Calculated properties

r²SCAN predicts that BeRb4P2 (R-3m) has an electron effective mass m* of 0.32 m_e.

GGA-PBEsol gives GdGaO3 (C2/m) an electron effective mass m* of 0.45 m_e.

SOGGA11 predicts that HgK2Se2 (I4/mmm) has an electron effective mass m* of 0.58 m_e.

r²SCAN gives RbLi2PBr6 (R-3) (remark: doubtful) an electron effective mass m* of 1.02 m_e.

HISS predicts that LiAgGa2Se4 (I-4) has an electron effective mass m* of 0.19 m_e.

SOGGA gives Li3Fr2I2Br3 (C2/m) an electron effective mass m* of 0.30 m_e.

optB88-vdW predicts that GaSbSe4 (P-42c) (remark: doubtful) has an electron effective mass m* of 1.09 m_e.

mTASK predicts that Sb3O4Br (P4/mmm) has an electron effective mass m* of 0.30 m_e.

SOGGA gives RbAg2PS4 (I-42m) an electron effective mass m* of 0.23 m_e.

GGA-PBEsol predicts that Al4InAsPSb3 (Cm) (remark: doubtful) has an electron effective mass m* of 0.32 m_e.

GGA-PBEsol gives RhAl2Au3S6 (C2/m) an electron effective mass m* of 0.35 m_e.

HISS gives Cd3MnSe4 (P-42m) an electron effective mass m* of 0.16 m_e.

rev-vdW-DF2 predicts that TaMg2N3 (C2/c) has an electron effective mass m* of 0.60 m_e.

r2SCAN+D3(BJ) predicts that PdRaO3 (P63mc) has an electron effective mass m* of 1.17 m_e.

LDA+U gives Mg6TiO8 (Fm-3m) (remark: doubtful) an electron effective mass m* of 2.76 m_e.

optB86b-vdW gives Ca2InO3F (P4/nmm) an electron effective mass m* of 0.39 m_e.

r2SCAN+D4 gives AlBi3S6 (R3m) (remark: doubtful) an electron effective mass m* of 0.34 m_e.

PBEsol+U gives LuInOSe2 (P4/nmm) an electron effective mass m* of 0.12 m_e.

BLYP gives Sn2SrTe3 (P-3m1) an electron effective mass m* of 0.18 m_e.

HISS+SOC predicts that Ga8P4As3Sb (P3m1) has an electron effective mass m* of 0.19 m_e.

PBEsol+D3(BJ) gives LiNa7O4 (P-43m) an electron effective mass m* of 0.38 m_e.

GGA-PBEsol predicts that Zn3CdO4 (R-3m) has an electron effective mass m* of 0.16 m_e.

BEEF-vdW predicts that GaInTeS2 (Cmc21) has an electron effective mass m* of 0.18 m_e.

TPSS predicts that IrNaS2 (P63/mmc) has an electron effective mass m* of 0.37 m_e.